Computed values

DFT-PBEsol run on Y3Au2 (P4/mbm), (100) surface, 12.1 Å film finished: E_vac − E_F = 3.54 eV
DFT-PBE run on fcc lithium, (001) face, slab thickness = 8.6 Å finished: E_vac − E_F = 3.08 eV; vs experiment: Li (Im-3m): work function = 2.93 eV (polycrystal, field emission)
revPBE run on titanium molybdenum nitride (TiMoN2) (#164), (10-10) face, slab thickness = 4.9 Å finished: E_vac − E_F = 3.89 eV
DFT-PBEsol run on intermetallic ThCu2, (10-11) film, about 10 Å thick, with zinc in place of the outermost copper finished: E_vac − E_F = 3.37 eV
DFT-r2SCAN run on Sn3Ge3H2, sheet finished: E_vac − E_F = 4.32 eV
DFT-PBEsol run on C38-type manganese aluminum germanide, (100) face, slab thickness = 3.8 Å finished: E_vac − E_F = 4.53 eV
DFT-r2SCAN run on MoP (molybdenum phosphide) (#194), (11-20) face, slab thickness = 12.9 Å finished: E_vac − E_F = 4.59 eV
DFT (LDA) run on titanium niobium carbide (TiNbC2) (#166), (10-10) face, slab thickness = 3.6 Å finished: E_vac − E_F = 3.72 eV
DFT-PBEsol run on C40 vanadium disilicide (#180), (0001) face, slab thickness = 8.4 Å finished: E_vac − E_F = 4.20 eV; vs experiment: VSi2 (P6222): work function = 3.2 eV (298 K)
DFT-PBEsol run on NiGe, (100) film, about 8 Å thick, with Si for the outermost Ge finished: E_vac − E_F = 4.86 eV
DFT-PBEsol run on B20 cobalt monosilicide (#198), (001) face, slab thickness = 4.4 Å finished: E_vac − E_F = 4.71 eV; vs experiment: CoSi (P213): work function = 4.87 eV (polycrystal)
DFT-PBEsol run on NiAl (nickel monoaluminide), (11-20) film, ~8 Å thick ({110} of the parent cubic lattice), outermost Al replaced by In finished: E_vac − E_F = 4.06 eV